DFT results

α-zirconium nitride iodide
functional: r2SCAN+rVV10
density-of-states mass md* for holes: 0.70 mₑ
NV (300 K): 1.5e+19 cm⁻³
energy separation ΔE to the next valence band: 0.15 eV

hexagonal AuV4C2As (P-6m2)
functional: DFT (r2SCAN)
real part of the relative permittivity at 633 nm: 0.22
imaginary part of the relative permittivity at 633 nm: 24

monoclinic Ag2TeS3 (Cc)
functional: DFT (r2SCAN)
average electron effective mass: 0.65 mₑ

Gd4PtSi3 (Pm)
functional: DFT (r2SCAN)
average volume per atom: 22.8 Å³/atom

triclinic RbPuO6Se (P1)
functional: r2SCAN shifted to the HSE06 gap
refractive index n (λ → ∞): 1.85
electronic dielectric constant: 3.44
refractive index at a wavelength of 589 nm: 1.94
long-wavelength birefringence: 0.259
589 nm birefringence: 0.331
νd: 11

monoclinic Zn4Sr3Ba2 (P2_1/c)
functional: DFT (r2SCAN)
magnetic moment: 0.03 μB per atom

rhombohedral NbTi3Cu3O12 (R-3)
functional: DFT (r2SCAN)
mean atoms-in-molecules (AIM) charge on Cu: 1.27 e
mean atoms-in-molecules (AIM) charge on Ti: 2.37 e
mean atoms-in-molecules (AIM) charge on Nb: 2.89 e
mean atoms-in-molecules (AIM) charge on O: -1.15 e

rhombohedral Al2NaCsBr8 (R-3)
functional: r2SCAN+rVV10
E_form: -1.56 eV/atom

tetragonal Sn3Y5 (I4/mcm)
functional: DFT (r2SCAN)
intraband plasma frequency: 1.93 eV
root-mean-square Fermi velocity: 2.81 ×10⁵ m/s
bulk resistivity × electron mean free path: 44.2 ×10⁻¹⁶ Ω m²
ωp,min: 1.22 eV
maximum plasma energy ħω_p: 2.86 eV
resistivity–mean free path product along the best axis: 23.4 ×10⁻¹⁶ Ω m²

Mg6NiCu (Amm2)
functional: DFT (r2SCAN)
Ni 3d projected DOS at the Fermi level (states/eV per Ni atom): 0.52
Cu 3d projected DOS at the Fermi level (states/eV per Cu atom): 0.047

tetragonal lead fluorobromide (P4/nmm)
functional: r2SCAN with spin–orbit coupling
valence-band spin splitting: 0.00 meV
valence-band spin-splitting coefficient α: 0.00 eV Å
magnitude of the conduction-band spin splitting: 0.00 meV
conduction band spin splitting parameter αc: 0.00 eV Å

LuHBr (R-3m)
functional: r2SCAN+rVV10
average volume per atom: 18.6 Å³/atom

orthorhombic IrRhNiTa (Pmmm)
functional: DFT (r2SCAN)
remark: metallic, and in good metals electrons carry most of the heat
κel at room temperature from the Wiedemann–Franz relation: 35 W/(m K)
K/μ: 1.91
vl: 5.50 km s⁻¹
transverse speed of sound: 3.06 km s⁻¹
mean sound velocity vm: 3.40 km s⁻¹
ΘD: 422 K
minimum phonon thermal conductivity: 1.1 W/(m K)

Sr3Ag2Au4 (C2/m)
functional: DFT (r2SCAN)
average Bader volume of Sr: 19.3 Å3
average Bader volume of Ag: 24.9 Å3
average Bader volume of Au: 30.3 Å3

orthorhombic YSrON (Pbcm)
functional: r2SCAN shifted to the HSE06 gap
refractive index n (λ → ∞): 2.12
electronic dielectric constant: 4.50
refractive index at a wavelength of 589 nm: 2.25
long-wavelength birefringence: 0.045
589 nm birefringence: 0.115
direct absorption onset at α = 1 μm⁻¹: 2.48 eV

rhombohedral PuFeLi2O6 (R3)
functional: r2SCAN+U
DOS effective mass md* of the conduction band: 1.6 mₑ
300 K effective density of conduction-band states NC: 5.1e+19 cm⁻³
energy offset of the next same-spin conduction band: 0.30 eV
energy distance to the bottom of the conduction band of opposite spin: 0.25 eV
hole eff. mass: 3.4 mₑ
density-of-states mass md* for holes: 5.4 mₑ

tetragonal AlSc2Y (P4/mmm)
functional: DFT (r2SCAN)
Y magnetic moment: 0.23 μB
Sc magnetic moment: 0.43 μB
Al magnetic moment: -0.06 μB

triclinic Au7Pd4Zr (P-1)
functional: DFT (r2SCAN)
average Bader volume of Zr: 12.4 Å3
average Bader volume of Pd: 16.0 Å3
average Bader volume of Au: 17.9 Å3

tetragonal InAg2BaTe4 (I-42m)
functional: r2SCAN+rVV10
elastic constant C11: 77.0 GPa
elastic constant C12: 47.5 GPa
elastic constant C13: 21.2 GPa
elastic constant C33: 41.1 GPa
elastic constant C44: 12.0 GPa
elastic constant C66: 18.5 GPa

hexagonal GaPt2Mg3Y3 (P-62m)
functional: DFT (r2SCAN)
average Bader volume of Y: 16.8 Å3
average Bader volume of Mg: 7.5 Å3
average Bader volume of Pt: 39.8 Å3
average Bader volume of Ga: 42.1 Å3

Ca5Ag3 (I4/mcm)
functional: DFT (r2SCAN)
bulk modulus B: 32 GPa

Sc2Pd3Si4 (Cmce)
functional: DFT (r2SCAN)
real part of the relative permittivity at 633 nm: 0.29
imaginary part of the relative permittivity at 633 nm: 19

Co3Si (P63/mmc)
functional: DFT (r2SCAN)
real part of the relative permittivity at 633 nm: -4.1
imaginary part of the relative permittivity at 633 nm: 23

LaYO2Br2 (P4mm)
functional: r2SCAN+rVV10
Vzz(La): 6.89 ×10²¹ V/m²
quadrupole asymmetry parameter for lanthanum: 0.00
magnitude of the La quadrupole coupling constant: 34.3 MHz
frequency of the uppermost La NQR line: 7.35 MHz
Vzz(Y): 10.1 ×10²¹ V/m²
quadrupole asymmetry parameter for yttrium: 0.00

cubic Cu3TlS3 (Pm-3n)
functional: DFT (r2SCAN)
CIELAB lightness L*: 47
CIELAB red-green coordinate a*: -9
b* (CIELAB color): -15
CIELAB chroma: 17

tetragonal ZnAgMg2 (P4/mmm)
functional: DFT (r2SCAN)
real part of the relative permittivity at 633 nm: -30
imaginary part of the relative permittivity at 633 nm: 15

hexagonal Ir6MoNb (P-6m2)
functional: DFT (r2SCAN)
shortest Ir–Ir distance: 2.71 Å
NN Mo–Ir separation: 2.72 Å
NN Nb–Ir separation: 2.74 Å

tetragonal Al5AuNi4 (P4/mmm)
functional: DFT (r2SCAN)
E_form: -0.59 eV/atom

CaLa2Sb2 (P4/mbm)
functional: r2SCAN+rVV10
ρλ product along the least favorable axis: 105 ×10⁻¹⁶ Ω m²

monoclinic SnGaBrCl4 (C2/m)
functional: r2SCAN with spin–orbit coupling
valence-band spin splitting: 0.00 meV
valence-band spin-splitting coefficient α: 0.00 eV Å
magnitude of the conduction-band spin splitting: 0.00 meV
conduction band spin splitting parameter αc: 0.00 eV Å

monoclinic AgTlI3 (P2_1/m)
functional: r2SCAN+rVV10
occupied I 5p band centre relative to EF: -1.98 eV

tetragonal Ga10Os3Tm2 (P4/mbm)
functional: DFT (r2SCAN)
bulk modulus B: 144 GPa